* Sn2SbSe3 in Immm: r2SCAN+rVV10 resistivity–mean free path product along the worst axis 40.3 ×10⁻¹⁶ Ω m²
* Sn3Bi8 in P-1: r2SCAN+rVV10 resistivity–mean free path product along the worst axis 16.5 ×10⁻¹⁶ Ω m²
* Au4GaSn in C2/m: r2SCAN resistivity–mean free path product along the worst axis 13.4 ×10⁻¹⁶ Ω m²
* LaNiRhSbP in P4/nmm: r2SCAN resistivity–mean free path product along the worst axis 58.7 ×10⁻¹⁶ Ω m²
* Y2RuGeSi in C2/m: r2SCAN resistivity–mean free path product along the worst axis 46.8 ×10⁻¹⁶ Ω m², spin polarisation of the current 33 %
* Ca3MgCu in P2_1/m: r2SCAN resistivity–mean free path product along the worst axis 24.3 ×10⁻¹⁶ Ω m²
* SrFeGe2 in P21/m: r2SCAN resistivity–mean free path product along the worst axis 98.5 ×10⁻¹⁶ Ω m²
* Zr3IrCu2Al3 in P-62m: r2SCAN resistivity–mean free path product along the worst axis 21.5 ×10⁻¹⁶ Ω m²
* Au2MnAl in P4/mmm: r2SCAN resistivity–mean free path product along the worst axis 13.1 ×10⁻¹⁶ Ω m²
* ScTi2Ir9 in P4/mmm: r2SCAN resistivity–mean free path product along the worst axis 10.4 ×10⁻¹⁶ Ω m²
* MgAg6Ga2 in C2/m: r2SCAN resistivity–mean free path product along the worst axis 11.7 ×10⁻¹⁶ Ω m²
* La4RhInGe4 in C2/m: r2SCAN resistivity–mean free path product along the worst axis 70.8 ×10⁻¹⁶ Ω m², spin polarisation of the current -4 %